| compound | symmetry | theory | result |
|---|---|---|---|
| RbCu3O2 | #164 | r²SCAN+SOC | valence spin splitting 0.00 meV; valence spin splitting coefficient α 0.00 eV Å; conduction spin splitting 0.00 meV; conduction spin splitting coefficient α 0.00 eV Å |
| CaBi2O(PO4)2 | #62 | r²SCAN+SOC | valence spin splitting 0.00 meV; valence spin splitting coefficient α 0.00 eV Å; conduction spin splitting 0.00 meV; conduction spin splitting coefficient α 0.00 eV Å |
| C4H5N3 | #15 | r²SCAN+SOC | valence spin splitting 0.00 meV; valence spin splitting coefficient α 0.00 eV Å; conduction spin splitting 0.00 meV; conduction spin splitting coefficient α 0.00 eV Å |
| C14H10F2N2 | #14 | r²SCAN+SOC | valence spin splitting 0.00 meV; valence spin splitting coefficient α 0.00 eV Å; conduction spin splitting 0.00 meV; conduction spin splitting coefficient α 0.00 eV Å |
| Pb2PtO4 | #55 | r²SCAN+SOC | valence spin splitting 0.00 meV; valence spin splitting coefficient α 0.00 eV Å; conduction spin splitting 0.00 meV; conduction spin splitting coefficient α 0.00 eV Å |
| C6H8Cl8N4Pt | #58 | r²SCAN+SOC | valence spin splitting 0.00 meV; valence spin splitting coefficient α 0.00 eV Å; conduction spin splitting 0.00 meV; conduction spin splitting coefficient α 0.00 eV Å |
| MgTeO3·6H2O | R3 | r²SCAN+SOC | valence spin splitting 4 meV; conduction spin splitting 250 meV |
| GaPTeS3 | #1 | r²SCAN+SOC | valence spin splitting 6 meV; valence spin splitting coefficient α 0.17 eV Å; conduction spin splitting 6 meV; conduction spin splitting coefficient α 0.20 eV Å |
| C3H20Cl2N2O5Pt | P-1 | r²SCAN+SOC | valence spin splitting 0.00 meV; valence spin splitting coefficient α 0.00 eV Å; conduction spin splitting 0.00 meV; conduction spin splitting coefficient α 0.00 eV Å |
| Sr2CeMgS5 | #36 | r²SCAN+SOC | valence spin splitting 0.00 meV; conduction spin splitting 7 meV |
| C8H8K2O8Zn | C2/c | r²SCAN+SOC | valence spin splitting 0.00 meV; valence spin splitting coefficient α 0.00 eV Å; conduction spin splitting 0.00 meV; conduction spin splitting coefficient α 0.00 eV Å |
| K3ScU2O9 | P-3m1 | r²SCAN+SOC | valence spin splitting 0.00 meV; valence spin splitting coefficient α 0.00 eV Å; conduction spin splitting 0.00 meV; conduction spin splitting coefficient α 0.00 eV Å |